r2SCAN predicts that SnAuNi2 [Fm-3m] has a volume of 14.4 Å³ per atom.
PBEsol gives InNbC2 [P63mc] (+1.2% biaxial strain in the (11-20) plane) an a-axis lattice constant of 3.556 Å, a c-axis length of 11.41 Å, a crystallographic density Dx of 6.229 g/cm³, a mean nearest-neighbour distance of 2.056 Å, a shortest C nearest-neighbour distance of 1.950 Å and a d_max from C to its first coordination shell of 2.344 Å.
r2SCAN predicts that LiZnF3 [Pnma] (remark: doubtful) has a hole effective mass (harmonic mean over directions) of 2.157 mₑ.
r2SCAN gives TiHfZrSr3O9 [Amm2] (at 12 GPa) a volume of 12.6 Å³ per atom.
RPBE gives NiPdPtRu [Pmmm] an electronic density of states near the Fermi level (within about 0.2 eV) of 1.497 states/eV per atom and an average Fermi velocity of 3.033 10⁵ m/s.
PBE+D3(BJ) gives Mo2W2S7Te [P3m1] (remark: doubtful) an electron band mass of 0.69 mₑ.
SCAN gives TaSiC2 [P63mc] (remark: doubtful: it includes the strain energy of another functional's geometry) a formation energy from the elements of 0.04 eV per atom.
HSE06 predicts that spinel In2FeS4 (+3.6% uniaxial strain along [001]) has a maximum local spin moment of 3.373 μ_B.